DFT results

At the ωB97M-V//ωB97X-D3(BJ) level, the gas-phase dissociative ionization e⁻ + AlH(iPr) → Al(iPr) + H⁺ + 2 e⁻ (remark: not checked against measurements) shows a 0 K thermochemical limit for the reaction of 15.34 eV. At the B2GP-PLYP-D3(BJ)//ωB97X-D3(BJ) level, the gas-phase dissociative ionization e⁻ + W(CO)2(NH3) → W(CO)2 + NH3⁺ + 2 e⁻ (remark: not checked against measurements) shows a 0 K thermochemical limit for the reaction of 11.60 eV. At the B2GP-PLYP-D3(BJ)//ωB97X-D3(BJ) level, the gas-phase dissociative electron attachment e⁻ + RhFCl2 → RhCl2⁻ + F (remark: not checked against measurements) shows a 0 K thermochemical limit for the reaction of -0.54 eV. According to B2GP-PLYP-D3(BJ)//ωB97X-D3(BJ), Br atom elimination from IrOBr₂ upon gas-phase electron capture to leave the IrOBr⁻ anion (remark: not checked against measurements; includes a large, rough spin-orbit shift; a ground state's spin is unsure; spin-contaminated) has a 0 K thermochemical limit for the reaction of 0.17 eV. At the B2GP-PLYP-D3(BJ)//ωB97X-D3(BJ) level, I⁻ formation from gaseous SnFI by electron-induced ion-pair dissociation, leaving SnF⁺ (remark: not checked against measurements) shows a 0 K thermochemical limit for the reaction of 7.15 eV. At the B2GP-PLYP-D3(BJ)//ωB97X-D3(BJ) level, the gas-phase dissociative ionization e⁻ + CuCl(py) → Cu(py) + Cl⁺ + 2 e⁻ (py: pyridine) (remark: not checked against measurements) shows a 0 K thermochemical limit for the reaction of 17.95 eV. At the B2GP-PLYP-D3(BJ)//ωB97X-D3(BJ) level, Br atom elimination from MoOBr upon gas-phase electron capture to leave the MoO⁻ anion (remark: not checked against measurements; a ground state's spin is unsure) shows a 0 K thermochemical limit for the reaction of 3.15 eV. At the r2SCAN-D4//ωB97X-D3(BJ) level, the gas-phase dissociative ionization e⁻ + Ru(CO)4(CNMe) → Ru(CO)4 + CNMe⁺ + 2 e⁻ (CNMe: methyl isocyanide) (remark: not checked against measurements) shows a 0 K thermochemical limit for the reaction of 12.81 eV. According to CCSD(T)//ωB97X-D3(BJ), the gas-phase dissociative ionization e⁻ + AlH3(NMe3) → AlH3 + NMe3⁺ + 2 e⁻ (remark: not checked against measurements) has a 0 K thermochemical limit for the reaction of 9.23 eV. According to r2SCAN-D4//ωB97X-D3(BJ), dissociative ionization of gaseous TiF₂Cl into TiFCl + F⁺ + 2 e⁻ by electron impact (remark: not checked against measurements) has a 0 K thermochemical limit for the reaction of 23.91 eV. At the ωB97M-V//ωB97X-D3(BJ) level, the ionizing electron–W(CO)₅(PH₃) collision producing W(CO)₄(PH₃) + CO⁺ + 2e in the gas phase (remark: not checked against measurements) shows a 0 K thermochemical limit for the reaction of 16.12 eV. According to ωB97M-V//ωB97X-D3(BJ), the gas-phase ion-pair process e⁻ + SnF(OH)₂ → SnF(OH)⁺ + OH⁻ + e⁻ (remark: not checked against measurements) has a 0 K thermochemical limit for the reaction of 10.17 eV.